Task: estimate the r2SCAN meta-GGA result for rhombohedral LaTiP2 in #166.
Answer: 5d orbital population per La atom (occupied states) 2.2, 4f orbital population per La atom (occupied states) 0.2, occupied La 4f band centre relative to E_F -1.99 eV, 3d orbital population per Ti atom (occupied states) 2.7, occupied Ti 3d band centre relative to E_F -2.56 eV and 3p orbital population per P atom (occupied states) 3.8

Q: What does r2SCAN shifted to the HSE06 gap give for Ruddlesden–Popper NaNdTiO4 in #129?
A: The n(E ⊥ c) at 589 nm is 2.02 and the real part of the refractive index for E ∥ c at 589 nm is 2.08.